Simulation summary

Formula & System & Method & Remark & Result \\
\hline
bare Ru(0001) & reaction HfCp(NMe2)3 → C11H22HfN3* + H* (by C-H scission; HfCp(NMe2)3 = (cyclopentadienyl)tris(dimethylamido)hafnium) at a full inhibitor layer of HCOOH (bound by HCOOH → CHO2* + ½ H2; 7.6 per nm²), less one molecule per cell,, 1.57 nm² cell & r2SCAN+rVV10 & an unconfirmed saddle; the inhibitors move aside, over an unknown barrier & C–H distance of the forming or breaking bond in the activated complex 1.79 Å; H–Ru distance of the forming or breaking bond in the activated complex 1.75 Å; C–Ru distance of the forming or breaking bond in the activated complex 3.48 Å \\
W(110) (clean surface) & reaction Hf(MeCp)2Me(OMe) → C14H19HfO* + H* (by C-H scission; Hf(MeCp)2Me(OMe) = methoxo(methyl)bis(methylcyclopentadienyl)hafnium) at a full inhibitor layer of aniline (bound by aniline → C6H6N* + ½ H2; 2.0 per nm²), simulation cell cross-section 1.48 nm² & r2SCAN+rVV10 & - & C–H distance of the forming or breaking bond in the activated complex 1.60 Å; H–W distance of the forming or breaking bond in the activated complex 1.85 Å; C–W distance of the forming or breaking bond in the activated complex 2.32 Å \\
bare Cu(111) & reaction HfCp(NMe2)3 → C11H22HfN3* + H* (by C-H scission; HfCp(NMe2)3 = (cyclopentadienyl)tris(dimethylamido)hafnium) at a full inhibitor layer of pyrrole (bound by pyrrole → C4H4N* + ½ H2; 4.0 per nm²), less one molecule per cell,, 1.48 nm² cell & r2SCAN+rVV10 & - & C–H distance of the forming or breaking bond in the activated complex 1.73 Å; H–Cu distance of the forming or breaking bond in the activated complex 2.10 Å; C–Cu distance of the forming or breaking bond in the activated complex 3.12 Å \\